First-principles data

[r2SCAN] Sr5AgGa2 (space group I4/mcm): shear modulus μ = 10.1 GPa, Young's modulus of elasticity = 26.6 GPa, Poisson's ratio = 0.32, volumetric mass density = 3.98 g/cm³, bulk modulus B = 24.1 GPa, elastic anisotropy index Aᵁ = 1.6
[r2SCAN+rVV10] triclinic C19H16N2O2 (space group P-1, No. 2): formation energy relative to the convex hull = 222 meV/atom, cohesive energy (E_coh) = 5.18 eV atom⁻¹, volumetric mass density = 1.39 g/cm³
[r2SCAN] triclinic NaBi3O2(PO4)2 (space group P1, No. 1): 6s orbital population per Bi atom (occupied states) = 1.8, Bi 6s-band center vs. VBM (occupied states) = -7.89 eV, 6p orbital population per Bi atom (occupied states) = 1.3, Bi 6p-band center vs. VBM (occupied states) = -3.67 eV, 3p orbital population per P atom (occupied states) = 1.0, P 3p-band center vs. VBM (occupied states) = -5.06 eV
[r2SCAN] hexagonal Sc6PtTe2 (space group P-62m, No. 189): total spin magnetic moment with spin-orbit coupling = 0.74 μB per formula unit
[r2SCAN] hexagonal Hf2S (space group P63/mmc, No. 194): mean Bader charge on hafnium atoms = 0.72 e, mean Bader charge on sulfur atoms = -1.44 e
[r2SCAN+rVV10] triclinic RbCu2ThCl8 (space group P-1, No. 2): m*h (5° off [101]) = 5.0 m₀, m*h (20° off [10−1]) = 34 m₀
[r2SCAN] hexagonal FrCa(CO3)F (space group P-62m, No. 189): hole effective mass mh* in the (001) plane = 6.3 m₀, hole effective mass along c = 14 m₀
[r2SCAN] tetragonal ScMgHf2N (space group P4/mmm, No. 123): λ_dip (reflectance) = 610 nm, reflectivity at the dip wavelength = 46 %
[r2SCAN] LaNiRhGe2 (space group I-4m2): ΔHf = -0.79 eV atom⁻¹
[r2SCAN] tetragonal Sr2Pt4P3 (space group I-4m2, No. 119): volume-normalised absorption cross-section of a small spherical particle in water over 400–700 nm = 18 μm²/μm³, volume-normalised absorption cross-section of a small spherical particle in water over 700–1350 nm = 6.9 μm²/μm³
[r2SCAN] monoclinic Cu2SiS3: average Bader volume of Cu = 13.3 Å^3, average Bader volume of Si = 6.7 Å^3, average Bader volume of S = 23.8 Å^3
[HSE06] triclinic Bi12O16F5 (space group P-1, No. 2): calculated band gap Eg = 1.09 eV
[r2SCAN] monoclinic ScHf4Ti (space group C2, No. 5): Drude plasma frequency = 2.86 eV, rms Fermi velocity ⟨v_F²⟩^(1/2) = 3.27 ×10⁵ m/s, ρλ = 20.6 ×10⁻¹⁶ Ω m², lowest plasma frequency ωp = 2.46 eV, largest principal value of ωp = 3.07 eV, best-axis ρλ = 19.2 ×10⁻¹⁶ Ω m²
[r2SCAN] Nb2CP MAX phase: 4d orbital population per Nb atom (occupied states) = 4.1, Nb 4d-band center vs. EF (occupied states) = -3.95 eV, 2p orbital population per C atom (occupied states) = 3.2, C 2p-band center vs. EF (occupied states) = -4.78 eV, 3p orbital population per P atom (occupied states) = 3.6, P 3p-band center vs. EF (occupied states) = -4.29 eV
[r2SCAN] tetragonal CaPd2GeSi (space group P4/nmm, No. 129) (remark: metallic, and in good metals electrons carry most of the heat): bulk-to-shear modulus ratio = 3.30, speed of longitudinal sound waves = 4.84 km s⁻¹, vt = 2.25 km s⁻¹, average elastic wave velocity vm = 2.53 km s⁻¹, characteristic Debye temperature Θ = 287 K, minimum lattice thermal conductivity κ_min = 0.75 W/(m·K)
[r2SCAN] rhombohedral Ag3CuSb3Se8 (space group R-3m, No. 166): mean Bader charge on silver atoms = 0.40 e, mean Bader charge on copper atoms = 0.63 e, mean Bader charge on antimony atoms = 1.01 e, mean Bader charge on selenium atoms = -0.61 e
[r2SCAN+rVV10] Rb2SnI2Cl2 (space group I4/mmm): atomic volume = 39.2 Å3/atom
[r2SCAN+rVV10] monoclinic NaLiTlBr3 (space group P21/m, No. 11): atomic volume = 29.0 Å3/atom
[r2SCAN+rVV10] monoclinic CuI2Cl (space group P21/m, No. 11): atomic volume = 29.4 Å3/atom
[r2SCAN] orthorhombic La5CO4 (space group Immm, No. 71): interband part of Im ε(ω) at a photon energy of 0.5 eV = 24, interband part of Im ε(ω) at a photon energy of 0.75 eV = 12, interband part of Im ε(ω) at a photon energy of 1 eV = 6.2, interband part of Im ε(ω) at a photon energy of 1.25 eV = 3.9, interband part of Im ε(ω) at a photon energy of 1.5 eV = 3.4, interband part of Im ε(ω) at a photon energy of 2 eV = 3.3
[r2SCAN+rVV10] tetragonal Sr4PbTe5 (space group I4/mmm, No. 139): calculated lowest direct bandgap = 1.69 eV, calculated fundamental gap including spin–orbit effects = 1.00 eV
[r2SCAN+U] Bi2Fe2O7 (space group Fd-3m): 2p orbital population per O atom (occupied states) = 5.0, O 2p-band center vs. EF (occupied states) = -2.92 eV
[r2SCAN] orthorhombic Sc8RuSn2 (space group Immm, No. 71): incompressibility = 74 GPa
[r2SCAN] trigonal Ag5Pb2O6 (space group P-31m, No. 162): average Bader volume of Ag = 18.7 Å^3, average Bader volume of Pb = 15.0 Å^3, average Bader volume of O = 12.5 Å^3